Calculated properties

Fe4WSiB2 [I4/mcm, no. 140], (102) facet / r²SCAN / surface energy γ 2.38 J/m^2
MgAl2SiN4 [Pmn21] / r²SCAN+rVV10 / atomic volume 10.5 Å3/atom
inverse trirutile WCr2O6 [P42/mnm, no. 136] / r²SCAN+U / calculated direct band gap 2.01 eV
Ca2Sc2O5 [P-3m1] / r²SCAN / calculated direct band gap 4.46 eV
SiSO4 [P1, no. 1] / r²SCAN+rVV10 / formation energy from the elements -2.02 eV atom⁻¹
LiSr2FeN2 [P42/mnm] / HSE / calculated direct band gap 1.59 eV
GaCr6Ge [Pm-3, no. 200] / r²SCAN / G 97 GPa / modulus of elasticity in tension 209 GPa
Ga2MoAs4 [P-6m2, no. 187] / r²SCAN / G 44 GPa / modulus of elasticity in tension 110 GPa
SnMgSe [Cm, no. 8] / r²SCAN+rVV10 / magnetic moment 0.00 μB/atom
ScBi2LaO6 [P21, no. 4] / r²SCAN+rVV10 / calculated E_gap 2.81 eV
Y4Zr4O5N4I6 [P-4m2] / diffusion Monte Carlo on cohesion (with LDA's fixed nodes, against r²SCAN+rVV10) / ΔE_coh (DMC − DFT) -0.01 eV atom⁻¹
Al3ZnFe2 [I4122, no. 98], (102) facet / r²SCAN / work function 4.44 eV
Al10MgO16 [R3m, no. 160] / r²SCAN / magnetic moment 0.00 μB/atom
Sc3Al2B3O12 [Ia-3d] / r²SCAN / ρ_calc 4.08 g cm⁻³ / cohesive energy 6.83 eV atom⁻¹
Y3CaRb3Te7 [R3m, no. 160], (11-20) facet / r²SCAN+rVV10 / surface energy γ 0.60 J/m^2
BiMn2Sb [P-6m2, no. 187] / r²SCAN / G 29 GPa / modulus of elasticity in tension 73 GPa
W4HfC5 [P63/mmc, no. 194] / r²SCAN / ρ_calc 15.04 g cm⁻³ / signed distance to the hull of all other phases (positive above) 74 meV per atom / cohesive energy 7.92 eV atom⁻¹ / density of states at the Fermi level 0.11 per eV per atom
Sc4CoPd3Bi4 [P-43m] / r²SCAN+rVV10 / formation energy from the elements -0.78 eV atom⁻¹
TiPt2SiS6 [P2/m, no. 10] / r²SCAN+rVV10 / formation energy from the elements -0.82 eV atom⁻¹
In2Fe4NaSbO12 [Pmna, no. 53] / r²SCAN+U / B0 171 GPa
Cu7O3(AsO4)F5 [Fdd2] / r²SCAN / formation energy from the elements -1.22 eV atom⁻¹
GaBAs2 [I-42d, no. 122] / HSE / calculated E_gap 1.50 eV
Li4O3 [C2/m, no. 12] / r²SCAN / formation energy from the elements -1.68 eV atom⁻¹
Ga3BiO6 [Cmc21, no. 36] / r²SCAN+rVV10 / signed distance to the hull of all other phases (positive above) 24 meV per atom / cohesive energy 4.81 eV atom⁻¹
BeB12N2 [R-3m, no. 166] / diffusion Monte Carlo on cohesion (with LDA's fixed nodes) / DMC cohesive energy 6.18 eV atom⁻¹
BiVTa2 [R-3m, no. 166] / r²SCAN+rVV10 / magnetic moment 0.00 μB/atom
La2ZnNiS5 [Pbcm] / r²SCAN+rVV10 / maximum local magnetic moment 1.20 μ_B / magnetisation μ0M 0.00 T / energy gain of the FM state over the most stable alternative spin configuration -198 meV per magnetic atom
LaSi3As5 [P-1, no. 2] / r²SCAN+rVV10 / formation energy from the elements -0.41 eV atom⁻¹
Cr4FeLiS8 [P-1, no. 2], start: HSE06 / spin-polarised G0W0 from HSE06 / height of the lowest empty d state above the conduction band bottom from one-shot GW on top of HSE06 0.00 eV
Ga2LiAsSe2 [I-4m2, no. 119] / r²SCAN / atomic volume 23.1 Å3/atom
Re2Si [C2/m, no. 12] / r²SCAN / B0 317 GPa
Sn4Pd4Co3ZrSc3 [R3m, no. 160] / GGA-PBEsol / maximum local magnetic moment 1.12 μ_B / magnetisation μ0M 0.00 T / magnitude of the spin polarisation P at the Fermi energy 0.00 % / energy gain of the FM state over the most stable alternative spin configuration -39 meV per magnetic atom